{"compound": "Nb3Mo2", "space_group": "I4/mmm", "method": "LDA", "density of states within about 0.4 eV of the Fermi level [states/eV per atom]": 0.825}
{"compound": "Pt3Si", "space_group": "No. 12", "method": "optPBE-vdW", "density of states within about 0.4 eV of the Fermi level [states/eV per atom]": 0.333}
{"compound": "Zr2Ta2MoC5", "space_group": "No. 44", "system": "Ge on the C site (GeC) (site 2 of 5), 1 in 15", "method": "r2SCAN+SOC", "density of states within about 0.4 eV of the Fermi level [states/eV per atom]": 0.289}
{"compound": "Hf5Ga2N3", "space_group": "No. 166", "system": "neutral Hf self-interstitial (Hf_i), 40-atom cell", "method": "GGA-PBEsol", "density of states within about 0.4 eV of the Fermi level [states/eV per atom]": 0.387}
{"compound": "TiRuGe", "space_group": "No. 62", "system": "As on the Ge site (AsGe), 1 in 8", "method": "HISS", "density of states within about 0.4 eV of the Fermi level [states/eV per atom]": 0.257}
{"compound": "Rh5Ge7", "space_group": "No. 107", "method": "HSE06", "density of states within about 0.4 eV of the Fermi level [states/eV per atom]": 0.316}
{"compound": "RuCo2CuAl4", "space_group": "No. 166", "system": "neutral Al vacancy (VAl) (next to 4 Co, 3 Cu and 1 Ru), 32-atom cell", "method": "optB86b-vdW", "density of states within about 0.4 eV of the Fermi level [states/eV per atom]": 0.529}
{"compound": "ZrNb2MoS8", "space_group": "No. 156", "system": "neutral S vacancy (VS) (site 6 of 8), 36-atom cell", "method": "HSE06", "remark": "doubtful: the cells may differ in a second way, such as a distortion that only some of them made, so their differences needn't come from the stated change", "density of states within about 0.4 eV of the Fermi level [states/eV per atom]": 0.240, "spin polarisation near the Fermi level [%]": -38.15}